| Crystal | System | Functional | Remark | Binding energy (positive if bound) relative to interstitial H 7.0 Å into the 4H-SiC (Fermi level at the VBM of 4H-SiC) [eV] | Binding energy (positive if bound) relative to interstitial H 7.0 Å into the 4H-SiC (Fermi level at mid-gap of 4H-SiC) [eV] | Binding energy (positive if bound) relative to interstitial H 7.0 Å into the 4H-SiC (Fermi level at the CBM of 4H-SiC) [eV] |
|---|---|---|---|---|---|---|
| extra H atom at the dangling bond of a Si atom bound to three C atoms near the interface of SiO2 on the (0001) and (000-1) faces of 4H-SiC | interface 1 (SiO2 on the silicon face, (0001), of 4H-SiC), 0.8 Å into the 4H-SiC | HSE06 | one site in one model; a lower structure may be missing; this method missed its lab check | 0.22 | 3.35 | 2.31 |